Relaxed structures from a DFT study of Gd on Al's site in Al7BN8 (Cm)

They can include metastable forms and reference structures, such as a clean host or a free molecule. Learned potentials proposed many of the starting structures, and made any amorphous part.

A periodic cell (41 Al, 6 B, 1 Gd and 48 N atoms, charge -4), relaxed in DD-RSH-CAM with forces of up to 0.40 eV/Å left:
96
Lattice="9.7657 0 0.0055 4.8829 -9.1373 0.0027 -0.0177 0 -10.5579" pbc="T T T"
Al 5.073 -0.065 -10.554
Al 4.898 -3.075 -10.543
N 8.01 -3.058 -10.488
Al 9.878 -3.029 -10.523
N 10.341 -7.618 -9.654
Al 12.276 -7.589 -9.695
Al 2.488 -4.601 -9.694
N 5.181 -7.635 -9.635
Gd 7.418 -7.559 -9.572
N 5.53 -4.58 -9.637
Al 7.477 -4.629 -9.558
N 10.399 -4.549 -9.643
N 5.511 -1.592 -9.592
Al 7.373 -1.593 -9.578
Al 2.518 -1.543 -9.642
N 10.387 -1.475 -9.623
N 3.071 -4.688 -7.878
Al 5.002 -4.574 -7.857
Al 9.736 -4.608 -7.889
Al 4.876 -7.588 -7.817
Al 9.803 -7.571 -7.824
N 12.749 -7.477 -7.829
N 7.934 -1.553 -7.754
N 3.034 -1.458 -7.775
Al 4.94 -1.495 -7.827
Al 9.85 -1.534 -7.831
N 7.865 -4.179 -7.665
N 7.976 -7.925 -7.438
Al 7.487 -6.054 -7.096
B 12.234 -6.089 -7.055
N 10.433 -9.124 -6.974
N 5.588 -6.096 -7.004
N 10.614 -6.065 -7.021
Al 2.499 -3.117 -6.976
N 10.422 -3.075 -7.004
N 5.682 -2.999 -6.98
N 0.803 -0.009 -6.983
Al 12.257 -9.073 -6.931
B 7.352 -2.948 -6.94
B 2.493 -0.032 -6.869
N 12.763 -6.087 -5.62
N 7.877 -2.961 -5.359
Al 9.775 -9.126 -5.255
Al 4.866 -6.089 -5.265
N 8.04 -6.056 -5.287
Al 9.926 -6.081 -5.263
Al 9.78 -3.059 -5.277
N 2.987 -0.094 -5.294
N 12.896 -9.067 -5.196
N 3.121 -3.119 -5.235
Al 4.99 -3.034 -5.246
Al 0.12 -0.002 -5.235
N 5.534 -7.602 -4.37
Al 7.41 -7.579 -4.403
N 10.409 -7.625 -4.359
N 5.516 -4.569 -4.38
Al 7.387 -4.561 -4.424
N 10.418 -4.545 -4.358
Al 12.342 -7.474 -4.263
Al 2.574 -4.705 -4.287
Al 2.485 -1.636 -4.336
N 10.37 -1.559 -4.338
N 5.499 -1.496 -4.335
Al 7.384 -1.44 -4.321
Al 4.898 -7.581 -2.604
Al 9.882 -7.609 -2.58
N 7.959 -7.506 -2.574
Al 4.886 -4.598 -2.611
N 7.943 -4.648 -2.627
Al 9.874 -4.576 -2.587
Al 4.946 -1.564 -2.561
Al 9.836 -1.503 -2.558
N 3.034 -1.642 -2.534
N 7.931 -1.467 -2.488
N 12.783 -7.973 -2.396
N 3.007 -4.234 -2.423
Al 12.338 -6.095 -1.918
B 7.394 -6 -1.798
Al 2.524 -0.007 -1.752
N 5.556 -9.111 -1.711
N 5.729 -6.082 -1.746
N 10.474 -6.091 -1.743
N 5.551 -3.082 -1.713
Al 7.395 -3.1 -1.675
B 2.485 -3.003 -1.701
N 10.575 -3.014 -1.709
N 5.716 -0.051 -1.747
B 7.349 -0.083 -1.703
N 7.964 -5.883 -0.419
N 12.845 -6.076 -0.074
N 3.014 -3.053 -0.093
N 3.268 -0.21 -0.101
N 7.819 -0.083 -0.089
Al 4.937 -6.066 -0.016
Al 9.792 -6.045 -0.011
Al 9.697 -0.019 -0.013

A periodic cell (41 Al, 6 B, 1 Gd and 48 N atoms, charge +1, net moment 1 μB), relaxed in DD-RSH-CAM with forces of up to 0.12 eV/Å left:
96
Lattice="9.7657 0 0.0055 4.8829 -9.1373 0.0027 -0.0177 0 -10.5579" pbc="T T T"
N 8.016 -3.004 -10.549
Al 9.887 -3.037 -10.546
Al 12.252 -7.585 -9.661
Al 2.472 -4.607 -9.651
Al 7.362 -4.481 -9.689
Al 2.489 -1.565 -9.685
N 5.245 -7.642 -9.633
N 10.271 -7.588 -9.62
N 5.482 -4.558 -9.649
N 10.371 -4.576 -9.633
N 5.498 -1.576 -9.623
Al 7.363 -1.556 -9.643
N 10.376 -1.486 -9.646
Gd 7.474 -7.628 -9.52
Al 4.953 -4.586 -7.873
Al 9.834 -4.555 -7.865
Al 4.955 -1.528 -7.857
Al 9.85 -1.54 -7.865
Al 4.848 -7.608 -7.835
Al 10.036 -7.629 -7.772
N 12.715 -7.497 -7.776
N 3.038 -4.709 -7.806
N 7.92 -4.48 -7.831
N 7.927 -1.664 -7.801
N 3.03 -1.389 -7.8
N 8.053 -7.8 -7.34
N 5.711 -9.133 -7.01
N 5.536 -6.111 -7.01
N 10.601 -6.056 -6.983
B 12.214 -6.072 -6.969
Al 2.495 -3.063 -6.992
N 5.712 -3.058 -7.02
B 7.324 -3.015 -6.987
N 10.425 -3.048 -7.005
N 5.569 -0.051 -6.964
Al 7.394 -0.044 -6.956
Al 7.351 -5.995 -6.873
B 2.45 -0.073 -6.883
N 12.748 -6.097 -5.402
N 7.859 -3.044 -5.428
N 2.977 -0.038 -5.351
Al 4.873 -6.098 -5.274
N 3.135 -3.058 -5.279
Al 5.009 -3.051 -5.265
Al 9.76 -3.048 -5.292
Al 4.888 -0.023 -5.256
N 8.022 -6.074 -5.204
Al 9.9 -6.083 -5.232
Al 0.132 -0.004 -5.247
N 8.028 -0.004 -5.247
Al 12.261 -7.653 -4.364
N 5.501 -7.591 -4.36
N 10.378 -7.646 -4.368
N 5.49 -4.596 -4.372
Al 7.364 -4.568 -4.361
Al 2.497 -4.54 -4.378
N 10.386 -4.533 -4.366
Al 2.479 -1.608 -4.357
N 10.372 -1.557 -4.362
N 5.503 -1.517 -4.357
Al 7.38 -1.492 -4.365
Al 7.374 -7.58 -4.34
Al 4.967 -7.622 -2.579
Al 9.836 -7.607 -2.589
N 7.917 -4.651 -2.566
Al 4.957 -4.551 -2.589
Al 9.838 -4.568 -2.598
N 3.034 -1.699 -2.555
Al 4.952 -1.549 -2.588
Al 9.842 -1.514 -2.581
N 12.813 -7.746 -2.526
N 7.923 -7.495 -2.522
N 3.042 -4.446 -2.54
N 7.928 -1.387 -2.53
N 10.436 -6.089 -1.758
Al 2.506 -0.048 -1.761
N 5.721 -0.003 -1.772
B 7.332 -0.006 -1.752
N 5.705 -6.077 -1.74
Al 12.264 -6.092 -1.735
B 7.354 -6.01 -1.749
B 2.457 -3.072 -1.744
N 10.595 -3.05 -1.741
N 5.548 -3.045 -1.717
Al 7.386 -3.024 -1.712
N 0.665 -0.001 -1.717
N 7.926 -5.909 -0.276
Al 9.807 -6.031 -0.052
N 2.986 -3.096 -0.138
N 3.23 -0.193 -0.101
N 7.806 -0.009 -0.14
Al 4.939 -6.077 -0.003
N 12.837 -6.085 0.003
Al 4.879 -3.056 -0.01
Al 5.081 -0.057 -0.019
Al 9.7 -0.018 -0.021

A periodic cell (41 Al, 6 B, 1 Gd and 48 N atoms, charge +4, net moment 2 μB), relaxed in DD-RSH-CAM:
96
Lattice="9.7657 0 0.0055 4.8829 -9.1373 0.0027 -0.0177 0 -10.5579" pbc="T T T"
Al 9.886 -3.088 -10.55
Al 9.967 -6.127 -10.463
Al 12.404 -7.712 -9.833
Al 2.484 -1.691 -9.822
N 10.512 -7.664 -9.677
Al 7.35 -1.571 -9.674
N 10.4 -1.509 -9.658
N 5.259 -7.7 -9.637
N 8.155 -6.103 -9.625
Al 2.515 -4.659 -9.639
N 5.487 -4.589 -9.64
N 10.423 -4.577 -9.592
N 5.475 -1.597 -9.63
Al 7.305 -4.352 -9.469
Gd 7.269 -8.279 -8.914
N 8.418 -6.407 -8.425
N 12.678 -7.804 -7.966
Al 4.708 -7.586 -7.863
Al 10.751 -7.506 -7.87
Al 4.944 -4.544 -7.854
Al 9.796 -1.572 -7.897
Al 4.96 -1.476 -7.858
Al 9.804 -4.504 -7.846
N 7.902 -1.673 -7.813
N 2.985 -1.34 -7.754
N 3.05 -4.656 -7.738
N 7.874 -4.187 -7.698
N 5.53 -6.134 -7.056
N 10.389 -9.08 -7.006
Al 2.473 -3.032 -6.953
N 5.66 -3.006 -7.006
N 10.418 -3.013 -6.98
B 7.336 -2.95 -6.972
Al 7.369 -0.153 -6.952
N 0.856 -0.042 -7.01
N 10.697 -5.912 -6.922
Al 7.31 -5.736 -6.922
B 12.152 -5.636 -6.739
B 2.268 -0.479 -6.679
N 12.748 -6.008 -5.402
N 7.839 -2.994 -5.382
N 2.93 -0.072 -5.417
N 12.867 -9.129 -5.251
Al 4.875 -6.072 -5.289
N 7.987 -6.091 -5.31
Al 4.98 -3.025 -5.256
Al 9.734 -3.026 -5.265
Al 4.87 0 -5.297
Al 9.858 -6.074 -5.235
N 3.101 -3.041 -5.246
Al 0.066 -0.009 -5.225
Al 7.319 -7.602 -4.461
N 5.461 -7.584 -4.402
N 10.329 -7.626 -4.379
Al 12.214 -7.631 -4.389
N 5.492 -4.585 -4.388
Al 7.36 -4.55 -4.405
N 5.456 -1.484 -4.367
N 10.363 -1.542 -4.354
Al 2.45 -4.496 -4.324
N 10.335 -4.535 -4.34
Al 2.458 -1.618 -4.289
Al 7.333 -1.48 -4.346
Al 4.906 -7.668 -2.623
N 12.776 -7.737 -2.567
Al 9.835 -7.616 -2.588
N 7.873 -7.46 -2.598
N 7.871 -4.784 -2.561
Al 9.816 -4.612 -2.569
Al 4.924 -4.549 -2.614
Al 4.931 -1.556 -2.588
Al 9.817 -1.543 -2.586
N 3.012 -4.455 -2.53
N 3.017 -1.694 -2.511
N 7.899 -1.441 -2.543
B 7.195 -6.125 -2.236
N 5.747 -6.118 -1.813
B 2.446 -3.11 -1.755
B 7.317 -0.093 -1.767
N 0.653 -0.015 -1.764
N 5.696 -0.026 -1.78
N 10.372 -6.111 -1.678
Al 12.241 -6.109 -1.731
N 5.534 -3.072 -1.736
Al 7.355 -3.081 -1.717
N 10.573 -3.078 -1.738
Al 2.478 -0.018 -1.728
N 7.86 -0.122 -0.253
N 3.016 -3.178 -0.161
N 3.207 -0.176 -0.06
Al 9.726 -0.069 -0.08
Al 5.034 -6.13 -0.017
N 12.921 -6.109 -0.024
Al 4.897 -3.084 -0.028
N 8.027 -3.093 0.004
Al 5.073 -0.052 -0.017

A periodic cell (42 Al, 6 B and 48 N atoms), relaxed in DD-RSH-CAM with forces of up to 0.23 eV/Å left:
96
Lattice="9.7657 0 0.0055 4.8829 -9.1373 0.0027 -0.0177 0 -10.5579" pbc="T T T"
N 8.035 -9.136 -10.529
Al 9.909 -9.135 -10.526
Al 5.023 -6.095 -10.527
Al 9.772 -6.088 -10.546
N 12.905 -6.098 -10.516
N 8.019 -3.053 -10.53
Al 4.874 -3.039 -10.544
Al 9.897 -3.039 -10.521
N 5.562 -7.634 -9.67
Al 12.289 -7.643 -9.675
Al 7.418 -7.638 -9.643
N 10.398 -7.583 -9.632
Al 2.487 -4.614 -9.63
N 10.378 -4.588 -9.617
N 5.481 -4.54 -9.62
Al 7.37 -4.539 -9.641
Al 7.391 -1.557 -9.644
Al 2.493 -1.474 -9.638
N 5.51 -1.543 -9.628
N 10.373 -1.487 -9.625
N 12.944 -7.848 -7.993
Al 4.986 -7.66 -7.903
Al 9.811 -4.52 -7.853
Al 4.975 -1.507 -7.851
N 7.974 -7.734 -7.786
Al 9.905 -7.612 -7.842
Al 4.962 -4.592 -7.839
N 7.907 -4.465 -7.79
N 7.909 -1.742 -7.78
Al 9.83 -1.52 -7.848
N 3.059 -1.38 -7.794
N 3.01 -4.672 -7.73
N 10.445 -9.134 -6.978
N 5.534 -6.118 -7.007
Al 7.379 -6.11 -6.979
N 10.617 -6.017 -6.965
N 5.703 -3.056 -7.006
B 7.343 -3.056 -7.011
Al 2.493 -2.975 -6.952
N 10.424 -3.027 -6.978
Al 7.409 -0.07 -7.007
N 0.871 -0.009 -7.007
B 2.473 -0.003 -6.985
B 12.116 -5.739 -6.801
N 7.88 -9.126 -5.382
N 12.73 -6.016 -5.404
N 7.866 -3.048 -5.386
Al 5.026 -9.122 -5.261
Al 9.776 -9.128 -5.268
N 12.911 -9.129 -5.26
Al 4.887 -6.079 -5.291
Al 9.761 -3.03 -5.261
N 8.011 -6.079 -5.249
Al 9.877 -6.072 -5.214
N 3.138 -3.016 -5.235
Al 5.021 -3.033 -5.248
N 5.496 -7.571 -4.36
Al 7.382 -7.572 -4.358
N 10.389 -7.623 -4.352
Al 12.264 -7.635 -4.378
N 5.494 -4.586 -4.354
Al 7.378 -4.591 -4.354
Al 7.388 -1.482 -4.366
Al 2.496 -4.479 -4.313
N 10.384 -4.524 -4.331
Al 2.501 -1.53 -4.345
N 5.506 -1.488 -4.349
N 10.387 -1.532 -4.347
Al 4.969 -7.612 -2.578
Al 9.863 -7.598 -2.566
Al 4.975 -4.552 -2.566
Al 9.846 -4.573 -2.555
Al 4.969 -1.532 -2.57
Al 9.854 -1.5 -2.569
N 12.823 -7.711 -2.541
N 7.939 -7.479 -2.515
N 7.93 -4.693 -2.511
N 3.053 -4.421 -2.492
N 3.05 -1.647 -2.502
N 7.933 -1.399 -2.526
N 5.563 -9.126 -1.721
Al 7.4 -9.126 -1.689
N 5.729 -6.081 -1.729
B 7.358 -6.082 -1.707
N 10.448 -6.083 -1.703
Al 12.287 -6.089 -1.688
B 2.467 -3.037 -1.7
N 5.557 -3.04 -1.703
Al 7.396 -3.043 -1.694
N 10.605 -3.037 -1.719
N 5.724 0 -1.735
B 7.357 -0.038 -1.716
N 7.883 -0.028 -0.196
N 7.895 -6.08 -0.124
N 2.991 -3.043 -0.095
Al 4.904 -9.123 -0.002

A periodic cell (41 Al, 6 B, 1 Gd and 48 N atoms, charge +4, net moment 2 μB), relaxed in HSE06 with forces of up to 0.17 eV/Å left:
96
Lattice="9.7657 0 0.0055 4.8829 -9.1373 0.0027 -0.0177 0 -10.5579" pbc="T T T"
Al 9.889 -3.085 -10.551
Al 9.961 -6.127 -10.47
Al 12.404 -7.712 -9.831
Al 2.49 -1.693 -9.813
N 10.508 -7.663 -9.683
Al 7.35 -1.57 -9.676
N 10.403 -1.509 -9.657
N 5.266 -7.701 -9.633
N 8.147 -6.117 -9.633
Al 2.517 -4.662 -9.64
N 5.489 -4.59 -9.641
N 10.421 -4.579 -9.593
N 5.472 -1.599 -9.631
Al 7.308 -4.356 -9.475
Gd 7.267 -8.279 -8.901
N 8.418 -6.421 -8.425
N 12.673 -7.793 -7.965
Al 4.709 -7.587 -7.857
Al 10.737 -7.497 -7.874
Al 4.948 -4.546 -7.854
Al 9.793 -1.568 -7.898
Al 4.954 -1.475 -7.859
Al 9.799 -4.504 -7.847
N 7.898 -1.673 -7.815
N 2.981 -1.338 -7.759
N 3.052 -4.662 -7.742
N 7.873 -4.186 -7.699
N 5.533 -6.135 -7.053
N 10.377 -9.076 -7.009
Al 2.474 -3.032 -6.956
N 5.66 -3.005 -7.007
N 10.418 -3.011 -6.983
B 7.333 -2.948 -6.972
Al 7.362 -0.147 -6.956
N 0.854 -0.037 -7.013
N 10.693 -5.907 -6.919
Al 7.314 -5.745 -6.924
B 12.152 -5.635 -6.739
B 2.266 -0.479 -6.682
N 12.747 -6.011 -5.402
N 7.836 -2.994 -5.384
N 2.926 -0.071 -5.419
Al 9.747 -9.136 -5.294
N 12.865 -9.128 -5.255
Al 4.877 -6.073 -5.288
N 7.988 -6.094 -5.305
Al 4.983 -3.026 -5.255
Al 9.733 -3.026 -5.268
Al 9.857 -6.074 -5.234
N 3.103 -3.041 -5.249
Al 0.066 -0.007 -5.226
Al 7.321 -7.604 -4.455
N 5.461 -7.584 -4.398
N 10.33 -7.628 -4.378
Al 12.215 -7.631 -4.388
N 5.494 -4.587 -4.385
Al 7.364 -4.552 -4.402
N 5.456 -1.481 -4.369
N 10.364 -1.542 -4.357
Al 2.451 -4.496 -4.325
N 10.335 -4.533 -4.341
Al 2.46 -1.617 -4.289
Al 7.334 -1.478 -4.346
Al 4.905 -7.667 -2.619
N 12.774 -7.741 -2.565
Al 9.835 -7.618 -2.588
N 7.876 -7.46 -2.591
N 7.876 -4.786 -2.556
Al 4.925 -4.552 -2.611
Al 9.818 -4.609 -2.569
Al 4.931 -1.556 -2.589
Al 9.818 -1.543 -2.587
N 3.013 -4.452 -2.53
N 3.018 -1.695 -2.506
N 7.901 -1.438 -2.543
B 7.2 -6.126 -2.231
N 5.752 -6.119 -1.807
B 2.448 -3.108 -1.755
B 7.317 -0.091 -1.77
N 0.654 -0.015 -1.763
N 5.696 -0.026 -1.78
N 10.374 -6.111 -1.681
Al 12.243 -6.109 -1.733
N 5.537 -3.072 -1.737
Al 7.359 -3.08 -1.72
N 10.576 -3.077 -1.74
Al 2.48 -0.016 -1.725
N 7.86 -0.123 -0.257
N 3.013 -3.18 -0.164
N 3.203 -0.168 -0.052
Al 9.729 -0.069 -0.078
Al 5.041 -6.131 -0.016
N 12.926 -6.11 -0.025
Al 4.896 -3.086 -0.029
N 8.03 -3.092 0.001
Al 5.07 -0.05 -0.016
